amorphous phase of InGaZnO$_{4}$ (3 K/ps quench), In atom (neighbours O at 2.09, 2.13, 2.24, 2.26, 2.27 and 2.29 Å; nearest metal Ga at 3.07 Å; 4.62 Å from the defect) at an O vacancy (charge +1; the missing O was bonded to 3 In; nearest metals In at 1.8 Å, In at 2.3 Å, In at 2.4 Å, Ga at 2.9 Å and Ga at 3.5 Å) / DFT (r2SCAN) (remark: a learned potential made the glass; it may ionize in a larger cell; this form is never the stable one in HSE06) / net s spin on the atom (in its PAW sphere): 0.005 electrons / net p spin on the atom (in its PAW sphere): 0.001 electrons / net d spin on the atom (in its PAW sphere): 0.000 electrons
formation of RuH$_{2}$(CO)$_{3}$ from Ru(CO)$_{3}$ and H$_{2}$ by gas-phase oxidative addition / ωB97X-D3(BJ) / Hirshfeld charge on the Ru in the product: 0.21 e
CH$_{2}$CHCH* → CHCHCH* + H* on Al/Ir-terminated IrAl(110) / RPBE//rev-vdW-DF2 (remark: not checked against measurements) / reaction energy (each species adsorbed separately): -0.44 eV
germanium (Fd-3m, No. 227), under (001)[110] shear, all other stress components relaxed / DFT (r2SCAN) / strain energy (at 1.4% shear strain): 0.9 meV/atom / strain energy (at 3.5% shear strain): 5.8 meV/atom / strain energy (at 7% shear strain): 22.9 meV/atom / strain energy (at 10.5% shear strain): 50.5 meV/atom / strain energy (at 14% shear strain): 87.1 meV/atom / strain energy (at 17.5% shear strain): 132.0 meV/atom
Al7 B1 N8 (Cm, No. 8), oxygen interstitial ($\mathrm{O_{i}}$), ordered alloy / DFT (r2SCAN) (remark: the guest may have taken a host atom's site) / Bader charge of the O atom (defect charge +1): -1.74 e / Bader charge of the O atom (defect charge 0): -1.76 e
zincblende indium monophosphide, titanium at the indium position (TiIn), net charge +1 e / hybrid DFT (HSE06) / on-site force constant of Ti (in any direction): 12.4 eV/Å²
the Σ5 (11 7 0)/(13 1 0)[001] asymmetric tilt grain boundary in bcc Mo / RPBE (remark: not checked against measurements) / work of separation: 4.05 J/m²
organosilicate glass (SiCOH) with one methyl group to three Si (modelled as Si30C10O55H30), one Kr atom, at one cell's bottleneck, centred 1.52 Å from the nearest atom of the undisturbed glass, closest contact Kr to H 2.78 Å / r2SCAN on r2SCAN+rVV10 geometries (remark: not checked against measurements; the glass is a bond-switching model) / barrier to permeation (highest point of the easiest path through the glass, relative to the free gas): 0.29 eV / barrier to diffusion (highest point of the easiest path through the glass, relative to the lowest site): 0.34 eV
elementary step cyclo[CH(SiH)CHCHCHCH]* → cyclo[CH(Si)CHCHCHCH]* + H* over Si-terminated IrSi(011) (lattice parameters b < a < c) / RPBE//rev-vdW-DF2 / activation barrier from the adsorbed reactant: 0.09 eV
loss of one O atom from adsorbed MoOBr to the surface, forming MoBr* and O*, on Si-terminated MoSi$_{2}$(112) in the tetragonal phase / rev-vdW-DF2 / Mo-O distance in the transition state (breaking bond): 2.27 Å / magnitude of the transition state's imaginary frequency (rigid slab): 112 cm-1 / net Bader charge on the adsorbate in the transition state: -1.24 e / zero-point correction to the forward barrier: -0.02 eV
rutile GeO2 (P42/mnm), N on O's site, neutral, 1 unpaired electron, 1e20 defects/cm³, averaged over directions / r2SCAN + T-matrix and Boltzmann transport (remark: this method missed its lab check; leaves out scattering by the defect's spin or reorientation) / reduction of the lattice thermal conductivity at 300 K: 2.6 % / added thermal resistivity at 300 K: 0.49 m K/kW
tantalum(IV) carbide (Fm-3m, No. 225), random distribution of W on the Ta sublattice, concentration 6% on the tantalum sublattice, 2.9 per 100 sites overall / DFT-PBEsol / density: 14.7 g/cm³ / volume change from the perfect crystal with as many sites (uncertain by 0.5 points or more): -0.4 %
initially bare Ag(111), after adsorbing 4.6 Cl per nm², reaction Cl(g) → Cl(surface), 0.86 nm² cell / r2SCAN+rVV10 (remark: this method missed its lab check) / mean reaction energy (from zero up to this coverage): -3.34 eV
clean Si(001)-2×1, with one As atom in the nearest like top site that isn't bonded to the site, reaction BH3(g) → BH2* + H* (dissociative adsorption) at the two atoms of one dimer (bare Si and bare Si), 2.36 nm² cell / rev-vdW-DF2//r2SCAN+rVV10 (remark: not checked against measurements) / adsorption energy before reaction (negative if bound): -1.98 eV / reaction energy (from the separated reactants to the product): -1.98 eV
amorphous SiO$_{2}$ surface with an OH density of 4.1 nm⁻², reaction [C7H17NO2Si]H* + MoCl5 → [C7H17NO2Si]MoCl4* + HCl at a full inhibitor layer of (3-aminopropyl)triethoxysilane (bound by APTES + H* → SiC7H18NO2* + C2H6O; 1.4 per nm²), 1.45 nm² of surface per supercell / r2SCAN+rVV10 (remark: not checked against measurements; an unconfirmed saddle; one patch of a glass that a learned potential made; the slab has a lower form) / transition-state energy (relative to the separated reactants): -0.18 eV / activation barrier (from the adsorbed state): 0.48 eV
gas-phase dissociative ionization e⁻ + MoMe(CO)2 → MoMe(CO) + CO⁺ + 2 e⁻ / CCSD(T)//ωB97X-D3(BJ) (remark: not checked against measurements; some of this molecule's thresholds have a large triples correction) / thermochemical threshold energy at 0 K: 15.66 eV
tmeda adsorbed on Ni/Si-terminated NiSi(111), tmeda: tetramethylethylenediamine / rev-vdW-DF2 (remark: this method missed its lab check) / adsorption energy (negative if bound): -1.73 eV / formation energy (against CH4(g), NH3(g) and H2(g)): 4.02 eV
the reactant complex of the gas-phase abstraction RuOF4 + CH3 → RuOF3 + CH3F, doublet / r2SCAN-D4//ωB97X-D3(BJ) (remark: not checked against measurements) / enthalpy at 298 K relative to the separated reactants: -15.3 kJ/mol
scission of N(CH$_{3}$)$_{2}$* into CH$_{3}$NCH$_{2}$* and H* on the (100) face of the δ phase of Ni$_{2}$Si terminated by Ni (axes b < a < c) / harmonic transition-state theory on RPBE//rev-vdW-DF2 / log10 of the forward rate constant in s⁻¹ (200 °C): 8.0 / log10 of the forward rate constant in s⁻¹ (300 °C): 9.0 / log10 of the forward rate constant in s⁻¹ (400 °C): 9.7 / log10 of the backward rate constant in s⁻¹ (300 °C, per site at unit coverages): 7.2
wurtzite CoO(0001) with 5.7 bridging OH per nm² (a model of native cobalt oxide), reaction O-H* + Hf(NMe2)4 → O-Hf(NMe2)3* + HNMe2 (Hf(NMe2)4 = tetrakis(dimethylamido)hafnium) at a full inhibitor layer of acetylacetone (enol) (bound by Hacac + OH* → C5H7O2* + H2O; 2.8 per nm²), lateral cell area 1.40 nm², under 10 Pa of gas / transition-state theory on rev-vdW-DF2//r2SCAN+rVV10 (remark: not checked against measurements; from a constrained structure, not a true saddle; the true top may be higher; this method nearly closes the oxide's gap; with estimated vibrations) / Arrhenius activation energy of the reaction from the adsorbed state (250 °C): 1.57 eV / log10 of the rate constant of the reaction from the adsorbed state in s⁻¹ (250 °C): -5.3 / log10 of the reverse rate constant in s⁻¹ (250 °C): 7.0 / log10 of the reaction probability per collision (250 °C): -19.4
(CH$_{3}$)$_{3}$CNH$_{2}$* → CH$_{3}$C(CH$_{2}$)(CH$_{3}$)NH$_{2}$* + H* on N/Ti-terminated TiN(100) / RPBE//rev-vdW-DF2 / activation barrier from the adsorbed reactant: 1.60 eV / energy of the transition state relative to the gas-phase reactant: 1.50 eV
amorphous Ga-Zn oxide (Ga:Zn = 5:1), O atom (bonded to 3 Ga at 1.85 to 1.90 Å), defect-free, quenched sample 2 / DFT (r2SCAN) (remark: such values missed their lab check; a learned potential made the glass) / quadrupole coupling C_Q of ¹⁷O: 3.93 MHz / field-gradient asymmetry η: 0.56
the reaction Ni(EtCp)* → Ni(cyclo[C(CHCH3)CHCHCHCH])* + H* on Ni(111) / optB88-vdW//rev-vdW-DF2 (remark: the same calculation in rev-vdW-DF2 missed its lab check) / activation barrier from the adsorbed reactant: 0.84 eV
amorphous ternary oxide containing indium and zinc in a mole ratio of 1 to 3, O atom (neighbours Zn at 1.92 Å (which has 3 O), Zn at 2.05 Å (4 O), Zn at 2.06 Å (4 O), In at 2.18 Å (5 O); 2.78 Å from the defect) at an O vacancy (charge +2; the missing O was bonded to 4 Zn; nearest metals Zn at 2.4 Å, Zn at 2.5 Å, Zn at 2.5 Å, Zn at 2.6 Å and Zn at 2.8 Å) / LAK on r2SCAN geometries (remark: such values missed their lab check; a learned potential made the glass) / quadrupole coupling C_Q of ¹⁷O: -2.09 MHz / field-gradient asymmetry η: 0.40